DFT results

At the r2SCAN meta-GGA level, CrPdP(10-10) [No. 189] (21.9 Å thin film) shows a surface formation energy of 1.4 J/m^2.
According to MACE-MPA-0 (machine-learned potential), the (100) surface of Ba2CoB2O6 [C2/m] (8.3 Å film) (remark: not the ground state) has a surface formation energy of 0.6 J/m^2.
At the DFT-LDA level, ScNiAl4(110) [No. 11] (11.4 Å thin film) (remark: doubtful: it includes the strain energy of another functional's geometry) shows a surface formation energy of 1.8 J/m^2.
According to DFT (PBEsol), the (100) surface of InAlAsSb [Pmmn] (22.5 Å film) has a surface formation energy of 0.4 J/m^2.